Within r²SCAN, ordered Mg0.25Cd0.75Te [P-43m] is found to have a heat of formation of -0.69 eV atom⁻¹.